First-principles data

Si(CH₃)₂(OH)(a) → Si(CH₃)₂(a) + OH(a) on the molybdenum (110) surface | r²SCAN+rVV10//rev-vdW-DF2 (remark: the same calculation in rev-vdW-DF2 missed its lab check) | activation barrier from the adsorbed reactant: 0.53 eV
the reaction CH3C* → CH3* + C* on Ru(10-11) | optB88-vdW//rev-vdW-DF2 (remark: the same calculation in rev-vdW-DF2 missed its lab check) | activation barrier from the adsorbed reactant: 1.34 eV